alpha-LiFeO2-type LiInO2, -1% biaxial strain in the (001) plane | WC | theoretical minimum direct band gap 2.515 eV